solid Ru(C5H4Me)(CO)2I (molecular crystal, space group P$\bar{1}$, Z = 2 in the primitive cell) was studied in rev-vdW-DF2, where its mean Ru-I bond length equals 2.734 Å, its mean Ru-C bond length equals 2.151 Å, its shortest intermolecular C-H contact equals 2.79 Å, its shortest intermolecular O-H contact equals 2.57 Å, its shortest intermolecular I-H contact equals 3.12 Å and its shortest intermolecular Ru-O contact equals 4.00 Å.